According to optB88-vdW//rev-vdW-DF2, PFO on Mo(110) (remark: the same calculation in rev-vdW-DF2 missed its lab check) has a formation energy ΔE_f with respect to gaseous H2O, PH3, HF and H2 of -3.09 eV. At the ωB97M-V//r2SCAN+rVV10 level, the reaction SiH4(g) → SiH3* + H* (dissociative adsorption; SiH3 goes to the As atom and H to the Ga atom) at two bonded surface atoms (bare Ga and bare As) on GaAs(110) clean surface (1.35 nm² supercell) (remark: r2SCAN+rVV10 missed its lab check on barriers; a lower path may exist) shows a forward reaction barrier from the adsorbed state of 1.40 eV, a transition state energy with respect to the isolated reactants of 1.02 eV, a backward reaction barrier of 1.74 eV and an overall reaction barrier, maximum energy rise from any state to a subsequent state of 1.40 eV. According to r2SCAN+rVV10, an isolated Y atom on suspended graphene with a 555-777 reconstructed double vacancy (as adsorbed) (remark: an electronic state is unsure) has a net Bader charge of Y of 1.70 e and a d_min(Y–C) of 2.42 Å. At the r2SCAN+rVV10 level, Ta-doped 2H-MoSe2 (P63/mmc) with 4.17% of Mo sites substituted (6.7×10²⁰ cm⁻³) (bulk layered crystal, periodic array of neutral dopants, at the undoped r2SCAN+rVV10 lattice, site symmetry -6m2) (remark: not checked against measurements) shows a mean Ta nearest-neighbour bond length of 2.562 Å, a Ta off-center displacement of 0.00 Å and an average first-nearest-neighbor (1NN) distance at the host site prior to substitution of 2.530 Å.